Computed values

Formula	System	Method	Remark	Result
(010)-oriented monoclinic HfO2 between two (001)-oriented TiN electrodes	Hf atom (bonded to 6 O at 1.99 to 2.26 Å and 1 N at 2.69 Å; 2.7 Å into the monoclinic HfO2(010) from the electrode's outer plane) in a stack	PBEsol ΔSCF on r2SCAN geometries	atoms' shifts narrowly missed their lab check; one small model of the interface; the stack has a lower, rebuilt form; a final state screened by an electron from the metal, up to 1 eV under the poorly screened one; the oxide's binding energies are probably too high	ΔE_B(Hf 4f) relative to HfF4 vapor (solid referred to the Fermi level, vapor to the vacuum level) -8.25 eV
TaN(001)/m-HfO2(001)/TaN(001) stack	Hf atom (bonded to 4 O at 2.04 to 2.27 Å and 1 N at 2.27 Å; 2.4 Å into the monoclinic HfO2(001) from the electrode's outer plane) in a stack	r2SCAN ΔSCF	atoms' shifts narrowly missed their lab check; one small model of the interface; the stack has a lower, rebuilt form; a final state screened by an electron from the metal, up to 1 eV under the poorly screened one; the oxide's binding energies are probably too high	ΔE_B(Hf 4f) relative to HfF4 vapor (solid referred to the Fermi level, vapor to the vacuum level) -8.35 eV
a-La2O3/a-HfO2 stack	mean line of the regular Hf atoms inside the amorphous HfO2 in a stack	PBEsol ΔSCF on HSE06 geometries	one small model of the interface	Hf 4f BE shift with respect to HfF4 vapour (energy zero: a-La2O3 valence band maximum for the solid, vacuum level for the vapour) -10.06 eV
HfO2/GaN(0001) stack	mean line of the regular Hf atoms inside the amorphous HfO2 in a stack	PBEsol ΔSCF on HSE06 geometries	one small model of the interface	ΔE_B(Hf 4f) relative to HfF4(g) (solid from E_VBM of GaN, gas from E_vac) -9.87 eV
amorphous HfO2 between W(110) electrodes	Hf atom (bonded to 5 O at 2.05 to 2.17 Å and 1 W at 3.32 Å; 2.7 Å into the amorphous HfO2 from the electrode's outer plane) in a stack	r2SCAN ΔSCF	atoms' shifts narrowly missed their lab check; one small model of the interface; the stack has a lower, rebuilt form; a final state screened by an electron from the metal, up to 1 eV under the poorly screened one; the oxide's binding energies are probably too high	ΔE_B(Hf 4f) relative to HfF4 vapor (solid referred to the Fermi level, vapor to the vacuum level) -9.06 eV
Ti3AlC(001)/m-HfO2(001)/Ti3AlC(001) stack	Hf atom (bonded to 5 O at 2.02 to 2.33 Å and 1 Al at 2.99 Å; 2.6 Å into the monoclinic HfO2(001) from the electrode's outer plane) in a stack	PBEsol ΔSCF on r2SCAN geometries	atoms' shifts narrowly missed their lab check; one small model of the interface; the stack's own moments are left out; a final state screened by an electron from the metal, up to 1 eV under the poorly screened one; the oxide's binding energies are probably too high	ΔE_B(Hf 4f) relative to HfF4 vapor (solid referred to the Fermi level, vapor to the vacuum level) -8.72 eV
HfO2 on GaAs(110)	mean line of the regular Hf atoms inside the amorphous HfO2 in a stack	HSE06 ΔSCF	one small model of the interface	ΔE_B(Hf 4f) relative to HfF4(g) (solid from E_VBM of GaAs, gas from E_vac) -8.44 eV